gaseous Mo(EtCp)⁻, septet, anion of: (ethylcyclopentadienyl)molybdenum by r2SCAN-D4//ωB97X-D3(BJ) → electronic energy of the triplet relative to the septet 0.78 eV